Simulation summary

## tetragonal Au2TaTi5 (space group P-4m2)
hybrid DFT (HSE06) results
computed band gap: 0.00 eV